Computed values

## bixbyite indium oxide, Hf on the In site, at the 24d position, 6 × O at ⟨d⟩ = 2.19 Å
r2SCAN with HSE06 band edges + a hydrogenic model with r2SCAN's band mass results
remark: spin-orbit coupling matters here, and is left out; less sure for a partly filled d or f shell; the host's gap may be too narrow; this method missed its lab check
(0/1+) level relative to the valence band maximum: 2.58 eV
(0/1+) level's depth below the conduction band minimum: 0.03 eV